Within r2SCAN+D3(BJ), Mo2S8TaW (Cm, monoclinic) (-3.6% biaxial strain in the (100) plane, other dimensions held) is found to have an average nearest-neighbor distance ⟨d_NN⟩ of 2.388 angstrom, a min. Ta–1NN distance of 2.408 angstrom and a longest Ta–X distance (X = first-shell neighbor) of 2.415 angstrom.
Within r2SCAN, NbRh5V4 (P4/mmm, tetragonal) (+2.4% uniaxial strain along [100], other dimensions held) is found to have an average nearest-neighbor distance ⟨d_NN⟩ of 2.654 angstrom, a min. Nb–1NN distance of 2.750 angstrom and a longest Nb–X distance (X = first-shell neighbor) of 2.844 angstrom.
CaSe3Sr2 (Cmcm, orthorhombic) (+1.12% shear strain between [001] and [010]) was studied in HSE06, where its average nearest-neighbor distance ⟨d_NN⟩ equals 3.057 angstrom, its min. Se–1NN distance equals 3.022 angstrom and its longest Se–X distance (X = first-shell neighbor) equals 3.159 angstrom.
double perovskite Ba2MgO6U (+3% biaxial strain in the (111) plane, other dimensions held) was studied in r2SCAN, where its average nearest-neighbor distance ⟨d_NN⟩ equals 2.286 angstrom, its min. Ba–1NN distance equals 2.985 angstrom and its longest Ba–X distance (X = first-shell neighbor) equals 3.056 angstrom.
Ag6SnSO8 (I41/amd) (+2% biaxial strain in the (110) plane, other dimensions held) was studied in r2SCAN, where its average nearest-neighbor distance ⟨d_NN⟩ equals 1.925 angstrom, its min. S–1NN distance equals 1.486 angstrom and its longest S–X distance (X = first-shell neighbor) equals 1.486 angstrom.
Within HSE06, CsRbAg6Te4 (C2/m) (+1.6% uniaxial strain along [001], other dimensions held) is found to have an average nearest-neighbor distance ⟨d_NN⟩ of 2.880 angstrom, a min. Ag–1NN distance of 2.668 angstrom and a longest Ag–X distance (X = first-shell neighbor) of 3.145 angstrom.
Within r2SCAN, Sc2InTe (P63/mmc) (on the lattice of Sc2InSe) is found to have an average nearest-neighbor distance ⟨d_NN⟩ of 2.837 angstrom and a ⟨d⟩ from the Te site to its 6 NNs of 2.808 angstrom.
Within r2SCAN, tungsten diarsenide (WAs2) (Cmc21, orthorhombic) (-1.5% uniaxial strain along [001], other dimensions held) is found to have an average nearest-neighbor distance ⟨d_NN⟩ of 2.452 angstrom, a min. As–1NN distance of 2.385 angstrom and a longest As–X distance (X = first-shell neighbor) of 2.604 angstrom.
Within r2SCAN, Al2PbRb2Sn (P4mm, tetragonal) (+4.5% shear strain between [110] and [001]) is found to have an average nearest-neighbor distance ⟨d_NN⟩ of 3.103 angstrom, a min. Al–1NN distance of 2.847 angstrom and a longest Al–X distance (X = first-shell neighbor) of 2.922 angstrom.
Ag4InMn3 (I4/mmm, tetragonal) (on the lattice of Mn3Pd4In) was studied in PBEsol, where its average nearest-neighbor distance ⟨d_NN⟩ equals 2.678 angstrom and its ⟨d⟩ from the Ag site to its 12 NNs equals 2.781 angstrom.
Co3AgCu4 (Cm) (+2.25% shear strain between [100] and [010]) was studied in r2SCAN, where its average nearest-neighbor distance ⟨d_NN⟩ equals 2.448 angstrom, its min. Co–1NN distance equals 2.348 angstrom and its longest Co–X distance (X = first-shell neighbor) equals 2.792 angstrom.
Pd5SeY (P4/mmm, tetragonal) (on the lattice of YPd5Te) was studied in r2SCAN, where its average nearest-neighbor distance ⟨d_NN⟩ equals 2.721 angstrom and its ⟨d⟩ from the Se site to its 8 NNs equals 2.628 angstrom.